SO3 (space group P21/c), +6.75% shear strain between [001] and [010] by mBEEF => mean electron mass 0.83 m_e